According to r2SCAN, from the optical spectrum, Li2Ni12Si7 (space group P-6, hexagonal) has a Drude plasma frequency of 2.54 eV.
At the r2SCAN, from the optical spectrum level, bcc Nb shows a Drude plasma frequency of 9.25 eV. As measured, it has a plasma energy of 7.91 eV (from infrared Drude fit, optical).
At the r2SCAN, from the optical spectrum level, Na2Sr2Ag15 (space group R-3m, rhombohedral) shows a Drude plasma frequency of 5.73 eV.
According to r2SCAN, from the optical spectrum, CuAl2-type Ta2Ni (space group I4/mcm, tetragonal) has a Drude plasma frequency of 3.94 eV.